According to r2SCAN+D3(BJ)-ATM, a neutral vacancy on the Al sublattice (V_Al) (site 2 of 2) in Al3Ga4P7 (Imm2) (relative to the pure elements, supercell of 28 atoms) has a defect formation energy of 5.3 eV. According to HSE, AgCuLi10O8 (C2/m) has a cell volume per atom of 10 Å³ per atom. According to HSE, NiCo2TiSi2 (P21/m) (remark: doubtful: it includes the strain energy of another functional's geometry) has a formation energy from the elements of -0.5 eV atom⁻¹. At the r²SCAN level, the (11-20) face of HgBeS2 (R3m) (t_film = 5.6 Å) shows a conduction band minimum below the vacuum level of 4.1 eV. At the optB88-vdW level, the (11-20) face of Ga2Zn2SrBa2 (R-3m) (t_film = 11.2 Å) shows a DOS within ~0.2 eV of E_F of 0.842 states/eV per atom. According to GGA-PBEsol, Cu4Ni3 (C2/m) has a cell volume per atom of 11 Å³ per atom. At the r²SCAN level, Cd3MgPo4 (I-42m) shows a lattice parameter a of 6.767 Å and a length of lattice vector c of 13.29 Å. At the DFT-LDA level, the (010) face of W2SrO6 (C2/m) (t_film = 17.6 Å) (remark: doubtful: it includes the strain energy of another functional's geometry) shows a surface formation energy of 1.3 J/m2.